Simulation summary

TM gives KMn2Br7 [Cmmm] (remark: not the ground state) a maximum atom-resolved spin moment of 3.765 μ_B. HSE predicts that NiTiO3 [R32] (-4.5% biaxial strain in the (0001) plane) (remark: not the ground state) has a maximum atom-resolved spin moment of 1.671 μ_B. As measured, unstrained NiTiO3 (R-3) has an ordered moment of 2.3 μB (for Ni, neutron diffraction). GGA-PBEsol gives thallium cobalt trichloride [P6_3/mmc, hexagonal] (spins parallel) a maximum atom-resolved spin moment of 2.400 μ_B, an average DOS within approximately ±0.4 eV of the Fermi level of 0.709 states/eV per atom and a spin polarization near the Fermi level of -68.11 %. GGA-PBEsol gives nickel(II) niobate [Cmmm, orthorhombic] (remark: not the ground state) a maximum atom-resolved spin moment of 1.479 μ_B. B1WC predicts that Cs2MnF5 [P4/mmm] (+0.5% biaxial strain in the (001) plane) (remark: not the ground state) has a maximum atom-resolved spin moment of 3.728 μ_B. HSE predicts that KLaFeCl6 [P312, trigonal] (on the lattice of KYFeCl6) has a maximum atom-resolved spin moment of 3.651 μ_B. GGA-PBEsol gives CrBiTe2 [R-3m] (at 4.5 GPa) (remark: doubtful: a reported test of magnetic order or of stability may not show what is said of it) a maximum atom-resolved spin moment of 2.557 μ_B. r²SCAN gives CsVS2O8 [C2/m, monoclinic] a maximum atom-resolved spin moment of 1.861 μ_B. WC predicts that Co2CrGaO6 [R3] (-1.6% biaxial strain in the (0001) plane) has a maximum atom-resolved spin moment of 2.425 μ_B. GGA-PBEsol predicts that CrPt2In [P4/mmm, tetragonal] (+2.4% biaxial strain in the (001) plane, other dimensions held) has a maximum atom-resolved spin moment of 3.577 μ_B, a strain energy per atom of 20.41 meV per atom and a half-trace of the in-plane stress tensor (compression negative) of 8.058 GPa. vdW-DF-cx predicts that rhombohedral BiFeO3 [R3c] (+1.8% shear strain between [0001] and [11-20]) has a maximum atom-resolved spin moment of 3.701 μ_B. Experiment gives unstrained BiFeO3 (R3c) an ordered moment of 3.75 μB (for Fe). HSE predicts that LaCuF6 [R-3m] has a maximum atom-resolved spin moment of 1.212 μ_B.